Calculated properties

Compound & Space group & Case & Theory & Result \\
\hline
monoclinic HfO2 & P21/c & +3% biaxial strain in the (001) plane, other dimensions held & PET-OMat-S (machine-learned potential) & energy relative to the unstrained cell 31.25 meV/atom; mean in-plane stress, positive in tension 13.09 GPa \\
AgCu3O2 & R-3m & - & GW (G0W0 from PBE) & calculated smallest direct gap 1.483 eV \\